We ran binary-encounter-Bethe (BEB) theory on Hartree-Fock orbitals with an ωB97M-V threshold on gaseous W(NMe2) (name: (dimethylamido)tungsten) (remark: not checked against measurements; Hartree-Fock's electronic state may differ from DFT's) and found that its 50 eV total electron ionisation (EI) cross-section is 13.2 Å², its 70 eV total electron ionisation (EI) cross-section is 13.5 Å², its 100 eV total electron ionisation (EI) cross-section is 12.9 Å², its 200 eV total electron ionisation (EI) cross-section is 10.1 Å², its 500 eV total electron ionisation (EI) cross-section is 5.87 Å² and its 1000 eV total electron ionisation (EI) cross-section is 3.55 Å².

When antipolar orthorhombic (Pbca) HfO2 with Gd on 12.5% of the cation sites and compensating vacancies on 3.12% of the O sites (stress-free, one quasi-random Hf28Gd4O62 cell) is calculated with PBEsol (remark: not checked against measurements), the min(apc, bpc, cpc) is 5.048 Å, the intermediate pseudocubic lattice parameter is 5.114 Å and the length of the longest pseudocubic cell edge is 5.249 Å.

We ran r2SCAN-D4//ωB97X-D3(BJ) on the gas-phase dissociative ionization e⁻ + AlMe(NMe2)2 → AlMe(NMe2)⁺ + NMe2 + 2 e⁻ (remark: not checked against measurements) and found that its 0 K thermochemical threshold energy is 9.98 eV.

We ran scalar-relativistic CCSD(T) on an isolated Ca⁰–Ag⁰ atom pair (lowest electronic state found, spin-unrestricted) (remark: unlike r2SCAN's) and found that its number of excess majority-spin electrons at a distance of 0.6 Å is 1.

We ran HSE06 on r2SCAN+rVV10 geometries on a theta-Al2O3 (100) slab model (space group C2/m, 6 cation layers, no substrate) (indexed on a 11.8 × 2.9 × 5.6 Å cell, bare) (remark: not checked against measurements) and found that its γ_surf (mean of both faces) is 0.68 J/m², its energy relative to the bulk α (corundum, R-3c) phase is 159.2 meV per cation, its energy of the crystal that it was cut from relative to the bulk α (corundum, R-3c) phase is 44.9 meV per cation and its magnitude of the vacuum potential step across the slab is 0.00 eV.

We ran r2SCAN+rVV10 on rev-vdW-DF2 geometries on an ordered monolayer of the phosphonic acid C6H6F9O3P (R-PO(OH)2 → RPO3H* + ½ H2, R = 1H,1H,2H,2H-perfluorohexyl) on bare Mo(110) surface (2.86 molecules per nm², 1 per cell) (remark: not checked against measurements) and found that its reaction energy per molecule relative to the uncoated surface and gas-phase molecules (negative = favorable) is -3.38 eV and its bare-surface work function Φ0 is 4.76 eV.

When C2H2N3⁻ binding to [Ga(H2O)6]³⁺ in water (giving [Ga(C2H3N3)(OH)(H2O)4]²⁺ + H2O) (ligand, in any protonation state: 1,2,3-triazole) is calculated with PBE0-D3(BJ)/SMD//B3LYP-D4 with no outer waters (remark: the same calculation in ωB97M-V/SMD missed its lab check; the method's mean absolute error on like measurements is 8.8 log units), the base-10 logarithm of the binding constant K at 25 °C is 18.9.

We ran PBE0-D3(BJ) on r2SCAN+rVV10 geometries on the reaction Si-N + HF → Si-F + H-N of one molecule with one Si-N bond in amorphous-phase Si4O5N2 (at one 1.62 Å bond picked for a low transition state, with the attacked Si bonded to 4 N, and the leaving N to 2 Si at an angle of 142° to the bond) (remark: not checked against measurements; a learned potential made the glass) and found that its encounter complex energy relative to the infinitely separated molecule and glass is -0.48 eV.

When an isolated Li⁰–Cd⁰ atom pair (lowest electronic state found, spin-unrestricted) is calculated with scalar-relativistic r2SCAN, the mean-square total spin ⟨S²⟩ at a distance of 0.8 Å is 0.76, the mean-square total spin ⟨S²⟩ at a distance of 0.9 Å is 0.76, the mean-square total spin ⟨S²⟩ at a distance of 1 Å is 0.76, the mean-square total spin ⟨S²⟩ at a distance of 1.1 Å is 0.76, the mean-square total spin ⟨S²⟩ at a distance of 1.2 Å is 0.76 and the mean-square total spin ⟨S²⟩ at a distance of 1.3 Å is 0.76.

We ran r2SCAN on indium replacing gallium in α-gallium oxide (R-3c) (neutral) and found that its on-site IFC of In (softest axis) is 17.6 eV/Å², its In self-force constant in the principal direction of intermediate stiffness is 24.7 eV/Å² and its maximum principal value of the onsite force-constant tensor Φii of the indium atom is 24.7 eV/Å².

We ran scalar-relativistic r2SCAN on an isolated V⁰–Au⁰ atom pair (lowest electronic state found) and found that its energy of the second-lowest electron configuration found relative to the lowest at r = 1 Å is 0.97 eV, its energy of the second-lowest electron configuration found relative to the lowest at r = 1.1 Å is 0.78 eV, its energy of the second-lowest electron configuration found relative to the lowest at r = 1.2 Å is 0.27 eV, its energy of the second-lowest electron configuration found relative to the lowest at r = 1.3 Å is 0.25 eV, its energy of the second-lowest electron configuration found relative to the lowest at r = 1.4 Å is 0.69 eV and its energy of the second-lowest electron configuration found relative to the lowest at r = 1.5 Å is 0.73 eV.

When the initial uptake of trimethylaluminium with no inhibitor on Cu2O(100) with 5.6 bridging OH per nm² (a model of copper's native oxide) versus amorphous SiO2 with 4.1 OH per nm² (precursor at 10 Pa) is calculated with transition-state theory on HSE06-D3(BJ)//r2SCAN+rVV10 (no better than guessing on published processes) (remark: r2SCAN+rVV10 missed its lab check on sticking probabilities; first steps on ideal surfaces, not a film's selectivity; one patch of a glass that a learned potential made; the slab has a lower form; this approach missed its lab check on selectivity), the lg of the uptake rate on surface-oxidised Cu relative to that on SiO2, at 150 °C is 0.0, the lg of the uptake rate on surface-oxidised Cu relative to that on SiO2, at 250 °C is 0.0 and the lg of the uptake rate on surface-oxidised Cu relative to that on SiO2, at 350 °C is 0.0.

We ran ωB97M-V//ωB97X-D3(BJ) on the gas-phase dissociation Si(NH2)(NMe2) → Si(NH2) + NMe2 (remark: not checked against measurements) and found that its bond dissociation energy D_0 is 3.78 eV.

We ran r2SCAN+rVV10 on the reaction SiMe3(NHSiMe3) → hmds* + H* (by N-H scission; SiMe3(NHSiMe3) = hexamethyldisilazane) on clean Cu(111) surface (0.88 nm² cell) (remark: crowded by its periodic images) and found that its Bader partial charge on the reacting N atom in the transition-state structure is -1.99 e and its Bader partial charge on the reacting H atom in the transition-state structure is -0.03 e.

We ran DD-RSH-CAM on W on In's site in InAl7N8 (Cm) (an ordered alloy) and found that its shortest W–N bond length, q = 0 is 1.98 Å, its Δr(W) from the lattice site, q = 0 is 0.22 Å, its shortest W–N bond length, q = -1 is 2.01 Å and its Δr(W) from the lattice site, q = -1 is 0.21 Å.

When CH2NCC* → CH2* + CCN* on Ni/Si-terminated NiSi(111) is calculated with r2SCAN+rVV10//rev-vdW-DF2 (remark: not checked against measurements), the reaction energy with each species adsorbed separately is -0.97 eV.

When Si-H bond breaking by aqueous OH⁻ etchant on silicon (Si(SiH3)F2-H cluster model) (3 further explicit waters, etchant at 1 mol/L, associative path) is calculated with DLPNO-CCSD(T)/CBS//B3LYP-D4 plus ωB97M-V/SMD solvation (remark: this method missed its lab check), the overall free-energy barrier ΔG‡ (25 °C, largest climb from the reactants or any earlier minimum) is 80.2 kJ/mol and the decadic logarithm of the Eyring–Polanyi rate per bond in s⁻¹ at 25 °C with etchant at 1 mol dm⁻³ is -1.3.

When the oxygen–phosphorus complex (O_i–P_Si) in 4H-silicon carbide (4H polytype, charge 0, spin 1/2, on the hexagonal site of Si, about Cs symmetry, nucleus: O with 1 C at 1.41 Å and 1 P at 1.59 Å, part of the defect, 1.59 Å from the atom with the most spin) is calculated with DD-PBE0 on HSE06 geometries (remark: this charge is never the stable one), the a_iso(¹⁷O) is -66.5 MHz, the oxygen-17 anisotropic hyperfine constant b, defined by A∥ = a + 2b is -1.41 MHz, the ¹⁷O quadrupole coupling constant is -9.64 MHz and the atomic spin population (Voronoi partitioning) is 0.017 electrons.

We ran B2GP-PLYP-D3(BJ)//ωB97X-D3(BJ) on the gas-phase ion-pair formation e⁻ + Ir(EtCp)(cod) → Ir(EtCp)⁻ + cod⁺ + e⁻ (cod: 1,5-cyclooctadiene) (remark: not checked against measurements) and found that its 0 K thermochemical threshold energy is 13.11 eV.

When the reaction of WOCl4 with SiH2Cl2 to form WO(SiHCl2)Cl3 and HCl in the gas phase is calculated with ωB97X-D3(BJ) (ωB97X-V for some structures), the entropy of activation at 298 K and 1 bar (singlet pathway, from separated reactants) is -159.0 J/(mol K) and the zero-point vibrational energy contribution to the enthalpy of activation from separated reactants along the singlet path is -5.7 kJ/mol.

We ran ωB97M(2)//PBE0-D3(BJ) on the gas-phase reaction GeCl3(OMe) → GeHCl3 + HCHO (remark: not checked against measurements) and found that its single-step barrier height in enthalpy at 298 K is 300.1 kJ/mol.

When the transition state in the aqueous cleavage of the Si-O bond of Si(OSiH3)(CH3)2-OSiH3 (a cluster model of a low-k organosilicate) by F⁻ (3 further explicit waters, etchant at 1 mol/L, direct path with no adduct; at this point: Si-F forms and Si-O breaks) is calculated with B3LYP-D4/C-PCM, the Si-O bond distance (bond to the leaving group) is 2.807 Å, the imag. freq. (abs. value) is 84 cm⁻¹, the bond-forming Si–F distance is 1.693 Å and the angle between the incoming and leaving groups at the reaction center is 176 degrees.

When HO2⁻-induced Si–O scission in Si(OH)2F-OSiH3 (a cluster mimicking SiO2) in aqueous medium via a pathway that preserves the reagent's O–O bond (3 further explicit waters, etchant at 1 mol/L, associative path) is calculated with r2SCAN-D4/SMD//B3LYP-D4 (remark: this method missed its lab check), the Gibbs free energy of the reactant complex relative to the separated reactants at 25 °C is -32.0 kJ/mol, the G_rel of the 1st TS (forming Si–O bond, 25 °C, zero at separated reactants) is 1.7 kJ/mol, the Gibbs free energy of the intermediate (adduct) relative to the separated reactants at 25 °C is -23.8 kJ/mol, the Gibbs energy at 25 °C of the second transition state, where the silicon–oxygen bond breaks, referenced to infinitely separated reactants is 29.8 kJ/mol and the G_rel of the product complex (25 °C, reference: infinitely separated reactants) is -7.5 kJ/mol.

We ran PW6B95-D3(BJ)//ωB97X-D3(BJ) on WO2Cl2 + CH3 → WO2Cl + CH3Cl (abstraction, gas phase) (remark: the same calculation in ωB97M-V missed its lab check on activation energies; the saddle lies below the separated products; strong spin-orbit coupling is left out) and found that its ΔH‡ (298 K, doublet path, vs. separated reactants) is 50.1 kJ/mol.

We ran r2SCAN on an In atom (with a share of the trapped electrons; neighbours O at 2.12, 2.19, 2.27 and 2.44 Å; nearest metal Zn at 3.04 Å; 2.59 Å from the defect) at interstitial H (charge -1; as a hydroxyl; nearest metals Zn at 2.5 Å, Ga at 2.5 Å, In at 2.6 Å, Zn at 2.6 Å and Zn at 2.9 Å) in amorphous In-Ga-Zn-O (In:Ga:Zn = 1:3:6) (remark: not checked against measurements; a learned potential made the glass; metals trap two of the electrons, and in HSE06 such forms are almost never as stable as charge +1; includes a lasting rearrangement of the glass; without the cell's charged background, about 0.2 eV higher per unit of positive charge; with the core hole its sign may differ) and found that its ΔEB(In 1s, initial state) with respect to the pristine-film In average is 0.11 eV and its initial-state In 1s core-level shift (CLS) from the same atom's binding energy in the pristine structure is -0.09 eV.

We ran ωB97M-V//ωB97X-D3(BJ) on gaseous IrMe (name: methyliridium) and found that its contribution of iridium 5d atomic orbitals to the molecular orbital holding the excess electron in the relaxed anion is 97 % and its r_rms (added-electron orbital, anion at its optimized geometry) is 1.2 Å.

We ran optB88-vdW//rev-vdW-DF2 on cyclo[C(CH3)CH2CH2CH2CH] on Si-terminated PtSi(011) (axes b < a < c) (remark: the same calculation in rev-vdW-DF2 missed its lab check on binding energies) and found that its Gibbs free energy change on adsorption (harmonic) at 200 °C and 10 Pa is -0.38 eV, its Gibbs free energy change on adsorption (harmonic) at 300 °C and 10 Pa is -0.09 eV and its Gibbs free energy change on adsorption (harmonic) at 400 °C and 10 Pa is 0.19 eV.

When the gas-phase reaction MoHF5 → MoF5 + H is calculated with a collision-limit estimate on CCSD(T)//PBE0-D3(BJ) (remark: not checked against measurements), the upper-bound log10 k(p→∞) at 200 °C, with k in s⁻¹ is 3.7, the upper-bound log10 k(p→∞) at 300 °C, with k in s⁻¹ is 6.0 and the upper-bound log10 k(p→∞) at 400 °C, with k in s⁻¹ is 7.7.

We ran HSE06+rVV10 on r2SCAN+rVV10 geometries on one Rh atom on free-standing monolayer 1T-HfSe2 with two Se vacancies, one in each face and as close as they can be (remark: the same calculation in r2SCAN+rVV10 missed its lab check; the empty opening is metastable) and found that its depth of the deepest binding site below the free-atom energy (positive if bound) is 6.47 eV, its saddle-point energy for permeation relative to the free atom is -5.16 eV, its most favourable site energy, adatom on the perfect sheet taken as zero is -2.65 eV and its energy of the penetration transition state referenced to the adatom on the pristine sheet is -1.34 eV.

When an O atom (bonded to 3 Ga; 3.22 Å from the defect) at an O vacancy holding two H (charge +2; as one H on metal and a hydroxyl; the missing O was bonded to 4 Ga; nearest metals Ga at 1.8 Å, Ga at 2.0 Å, Ga at 2.2 Å, Ga at 2.2 Å and Ga at 3.3 Å) in amorphous InGaO_x (In/Ga = 1/2) is calculated with HSE06 on r2SCAN geometries (remark: such values missed their lab check; a learned potential made the glass), the ¹⁷O quadrupole coupling C_Q (eQV_zz/h) is 5.04 MHz.

When Fe grown pseudomorphically on the clean TaC(100) surface (1 monolayer) is calculated with r2SCAN+rVV10, the workfunction is 3.67 eV, the shortest distance between the first layer and substrate C atoms is 1.88 Å, the first-layer Bader charge per atom is 0.17 e, the absolute value of the Hirshfeld-projected spin moment per atom, top layer is 3.31 μ_B and the d-band center of the top layer relative to the Fermi level is -1.52 eV.

We ran r2SCAN on Cr on Ga's site in InGaZnO4 (P2/m) (with its cations ordered, in its lowest form at each charge) (remark: the supercell may bias an open shell's anisotropy; not checked against measurements) and found that its minimum eigenvalue of the elastic dipole tensor P(q = +2), electron chemical potential at the VBM (positive for a defect that expands the host) is -0.8 eV, its intermediate principal value of the force dipole tensor (elastic dipole, positive for dilation of the crystal) in the +2 charge state, EF at the valence band top is 3.5 eV and its elastic dipole tensor, max. principal value (q = +2, EF at VBM, > 0 for expansion) is 10.2 eV.